AgCoO2 [R-3m], on the lattice of NaCoO2
functional: DFT-PBEsol
computed direct band gap: 0.282 eV

RbNaO8Br2 [R3m]
functional: PBE+D3(BJ)
remark: doubtful
directionally averaged hole effective mass (harmonic mean): 3.111 mₑ